Simulation summary

At the DFT-r2SCAN level, anatase (TiO2) (+4.5% shear strain between [001] and [100]) shows a mean distance to the nearest neighbour of 1.930 Å, a shortest distance from Ti to its first shell of neighbours of 1.928 Å and a longest distance from Ti to its first shell of neighbours of 1.991 Å.
According to DFT-r2SCAN, ZnFeY2C (space group P4/mmm, tetragonal) (+3.6% uniaxial strain along [110], other dimensions held) has a mean distance to the nearest neighbour of 2.358 Å, a shortest distance from Fe to its first shell of neighbours of 1.818 Å and a longest distance from Fe to its first shell of neighbours of 1.818 Å.
At the DFT-r2SCAN level, wurtzite CdO (space group P63mc) (+4.5% biaxial strain in the (10-10) plane, other dimensions held) shows a mean distance to the nearest neighbour of 2.255 Å, a shortest distance from O to its first shell of neighbours of 2.255 Å and a longest distance from O to its first shell of neighbours of 2.271 Å.
At the DFT-r2SCAN level, Pt3PdIr4 (space group I4/mmm, tetragonal) (on the lattice of Co4PdPt3) shows a mean distance to the nearest neighbour of 2.655 Å and a mean distance from the Ir site to its 12 nearest neighbours of 2.662 Å.
At the DFT-r2SCAN level, AuRh2Zr (space group P4/mmm, tetragonal) (on the lattice of ZrRh2Cu) shows a mean distance to the nearest neighbour of 2.718 Å and a mean distance from the Au site to its 12 nearest neighbours of 2.757 Å.
According to DFT-r2SCAN, Ti3Ge (space group Pm-3n) (on the lattice of Ti3Sn) has a mean distance to the nearest neighbour of 2.694 Å and a mean distance from the Ge site to its 12 nearest neighbours of 2.925 Å.
At the DFT-r2SCAN level, Na2SrPbCl6 (space group R3) (+2.25% shear strain between [11-20] and [1-100]) shows a mean distance to the nearest neighbour of 2.784 Å, a shortest distance from Sr to its first shell of neighbours of 2.885 Å and a longest distance from Sr to its first shell of neighbours of 2.933 Å.
According to DFT-r2SCAN, NbW (space group P21/m, monoclinic) (on the lattice of TaNb) has a mean distance to the nearest neighbour of 2.823 Å and a mean distance from the W site to its 14 nearest neighbours of 3.046 Å.
At the DFT-r2SCAN level, Ga2AgSbTe2 (space group I-4m2, tetragonal) (on the lattice of AgGa2AsTe2) shows a mean distance to the nearest neighbour of 2.610 Å and a mean distance from the Sb site to its 4 nearest neighbours of 2.583 Å.
According to DFT-r2SCAN, ZnCdSe2 (space group P63mc, hexagonal) (on the lattice of HgZnSe2) has a mean distance to the nearest neighbour of 2.515 Å and a mean distance from the Cd site to its 4 nearest neighbours of 2.630 Å.
At the DFT-r2SCAN level, Ag2MgGeS4 (space group I-4, tetragonal) (on the lattice of MgAg2SnS4) shows a mean distance to the nearest neighbour of 2.379 Å and a mean distance from the Ge site to its 4 nearest neighbours of 2.257 Å.
At the DFT-r2SCAN level, RbPbTlBr6 (space group P312) (+1.5% biaxial strain in the (11-20) plane, other dimensions held) shows a mean distance to the nearest neighbour of 2.894 Å, a shortest distance from Tl to its first shell of neighbours of 2.784 Å and a longest distance from Tl to its first shell of neighbours of 2.788 Å.
At the DFT-r2SCAN level, MoSi2 (space group P6222, hexagonal) (on the lattice of CrSi2) shows a mean distance to the nearest neighbour of 2.448 Å and a mean distance from the Mo site to its 10 nearest neighbours of 2.497 Å.
According to DFT-r2SCAN, VIr3 (space group Pm-3m) (on the lattice of TiIr3) has a mean distance to the nearest neighbour of 2.723 Å and a mean distance from the V site to its 12 nearest neighbours of 2.723 Å.
At the DFT-r2SCAN level, ZrTiZn (space group I4mm) (on the lattice of ZrTiAg) shows a mean distance to the nearest neighbour of 2.875 Å and a mean distance from the Zn site to its 12 nearest neighbours of 2.981 Å.
According to DFT-HSE06, YKS2 (space group P-3m1, trigonal) (on the lattice of KBiS2) has a mean distance to the nearest neighbour of 2.919 Å and a mean distance from the Y site to its 6 nearest neighbours of 2.789 Å.
At the DFT-r2SCAN level, Ti2GeSi2 (space group Immm, orthorhombic) (on the lattice of Ti2PtSi2) shows a mean distance to the nearest neighbour of 2.443 Å and a mean distance from the Ge site to its 4 nearest neighbours of 2.401 Å.
At the DFT-HSE06 level, chalcopyrite CdGeP2 (space group I-42d) (-1.5% uniaxial strain along [001], other dimensions held) shows a mean distance to the nearest neighbour of 2.383 Å, a shortest distance from Cd to its first shell of neighbours of 2.556 Å and a longest distance from Cd to its first shell of neighbours of 2.556 Å.
At the DFT-r2SCAN level, AgTi2ZrN (space group P4/mmm, tetragonal) (+2% uniaxial strain along [110], other dimensions held) shows a mean distance to the nearest neighbour of 2.291 Å, a shortest distance from Ag to its first shell of neighbours of 2.937 Å and a longest distance from Ag to its first shell of neighbours of 3.058 Å.
At the DFT-r2SCAN level, NiCoScB2 (space group I-4m2, tetragonal) (on the lattice of YCoNiB2) shows a mean distance to the nearest neighbour of 2.196 Å and a mean distance from the Sc site to its 16 nearest neighbours of 2.891 Å.
According to DFT-r2SCAN, GaNaTe2 (space group P-3m1, trigonal) (on the lattice of NaInTe2) has a mean distance to the nearest neighbour of 3.032 Å and a mean distance from the Ga site to its 6 nearest neighbours of 2.930 Å.
According to DFT-r2SCAN, chalcostibite CuSbS2 (+3% uniaxial strain along [100], other dimensions held) has a mean distance to the nearest neighbour of 2.342 Å, a shortest distance from Cu to its first shell of neighbours of 2.300 Å and a longest distance from Cu to its first shell of neighbours of 2.319 Å.
At the DFT-r2SCAN level, BeMgGe2As4 (space group I-4, tetragonal) (on the lattice of MgBeSi2As4) shows a mean distance to the nearest neighbour of 2.329 Å and a mean distance from the Ge site to its 4 nearest neighbours of 2.415 Å.
At the DFT-r2SCAN level, Al3GaAs2Sb2 (space group P3m1, trigonal) (+2.25% shear strain between [0001] and [11-20]) shows a mean distance to the nearest neighbour of 2.519 Å, a shortest distance from Al to its first shell of neighbours of 2.472 Å and a longest distance from Al to its first shell of neighbours of 2.670 Å.